Computed values

* CaZn2As2 (#164), using the CaZn2P2 cell parameters: DFT (PBE) calculated smallest direct gap 0.847 eV
* ScAlN2 (Pna21), -2.25% biaxial strain in the (100) plane: DFT (PBEsol) elastic strain energy 5.355 meV per atom, avg. in-plane stress (+ = tension) -3.179 GPa